We ran MEAM (force field) on the (001) surface of rock-salt TiN (Fm-3m) (12.6 Å film) and found that its surface energy γ is 1.8 J m⁻².
When the (010) facet of Ge1 O4 Si1 (Cmmm) (9.2 Å film) is calculated with r2SCAN, the surface energy γ is 1.4 J m⁻².
We ran PET-OMat-S (machine-learned potential) on the (0001) facet of TaMo4 intermetallic (R-3m) (18.2 Å film) and found that its surface energy γ is 2.9 J m⁻².
When the (11-20) facet of WC-type NbN (5.9 Å film) is calculated with PBE (remark: doubtful: it includes the strain energy of another functional's geometry), the surface energy γ is 3.0 J m⁻².